Simulation summary

Zr6Fe5Co (Immm) by r²SCAN -> electric field gradient Vzz at Co -1.05 ×10²¹ V/m², EFG asymmetry parameter η at the Co site 0.11, size of the Co NMR quadrupolar coupling CQ 10.7 MHz, highest zero-field quadrupole resonance frequency of the Co nuclei 2.29 MHz
cubic RbMnCl3 by r2SCAN+U -> electric field gradient Vzz at Rb 0.00 ×10²¹ V/m², electric field gradient Vzz at Mn 0.00 ×10²¹ V/m², electric field gradient Vzz at Cl 9.98 ×10²¹ V/m², EFG asymmetry parameter η at the Cl site 0.00, size of the Cl NMR quadrupolar coupling CQ 19.7 MHz, highest zero-field quadrupole resonance frequency of the Cl nuclei 9.86 MHz
tetragonal FrAmCl3 (I4/mcm) by r2SCAN+rVV10 -> electric field gradient Vzz at Fr -8.55 ×10²¹ V/m², EFG asymmetry parameter η at the Fr site 0.00
L12 Pt3Zn (Pm-3m) by r²SCAN -> electric field gradient Vzz at Zn 0.00 ×10²¹ V/m²
monoclinic SrAgF5 (C2/c) by r²SCAN -> electric field gradient Vzz at Ag 8.41 ×10²¹ V/m², EFG asymmetry parameter η at the Ag site 0.70, electric field gradient Vzz at Sr 4.66 ×10²¹ V/m², EFG asymmetry parameter η at the Sr site 0.15, size of the Sr NMR quadrupolar coupling CQ 34.4 MHz, highest zero-field quadrupole resonance frequency of the Sr nuclei 5.71 MHz
monoclinic C12H8Cl2N2 (P2_1/c) by r2SCAN+rVV10 -> electric field gradient Vzz at N -10.6 ×10²¹ V/m², EFG asymmetry parameter η at the N site 0.31, size of the N NMR quadrupolar coupling CQ 5.23 MHz, highest zero-field quadrupole resonance frequency of the N nuclei 4.33 MHz, electric field gradient Vzz at Cl 34.4 ×10²¹ V/m², EFG asymmetry parameter η at the Cl site 0.14
tetragonal ScRhGe (P4/nmm) by r²SCAN -> electric field gradient Vzz at Sc -2.32 ×10²¹ V/m², EFG asymmetry parameter η at the Sc site 0.00, size of the Sc NMR quadrupolar coupling CQ 12.4 MHz, highest zero-field quadrupole resonance frequency of the Sc nuclei 2.65 MHz, electric field gradient Vzz at Rh -0.32 ×10²¹ V/m², EFG asymmetry parameter η at the Rh site 0.00
tetragonal Au4InSnSb2 (I4/mmm) by r²SCAN -> electric field gradient Vzz at In 4.62 ×10²¹ V/m², EFG asymmetry parameter η at the In site 0.00, size of the In NMR quadrupolar coupling CQ 86.2 MHz, highest zero-field quadrupole resonance frequency of the In nuclei 14.4 MHz, electric field gradient Vzz at Sn 10.3 ×10²¹ V/m², EFG asymmetry parameter η at the Sn site 0.00